Computed values

## tetragonal Ir₂CoPt intermetallic (space group P4mm, No. 99), up-up-down-down antiferromagnetic order
WC results
remark: doubtful
ΔE with respect to the parallel-spin start: 46.11 meV per Co atom

## cubic strontium indium oxide (Sr₆In₂O) (space group Fm-3m, No. 225), uniaxial strain ∥ [111]: +1%, transverse dimensions constant
MACE-MPA-0 (machine-learned potential) results
elastic strain energy: 0.552 meV/atom
uniaxial stress (tension positive): 0.516 GPa

## orthorhombic RhCo₂Ni intermetallic (space group Pmm2, No. 25)
PBEsol results
orbital part of the moment on the most strongly magnetic element: 0.072 μ_B
Voigt-Reuss-Hill Poisson ratio ν_VRH: 0.298
vL (polycrystal): 6.160 km s⁻¹
transverse wave speed cT in a polycrystalline solid: 3.302 km s⁻¹
θD from elastic constants: 488.4 K

## cubic Pd₇Ag intermetallic (space group Fm-3m, No. 225)
LDA+SOC results
bulk modulus K: 215 GPa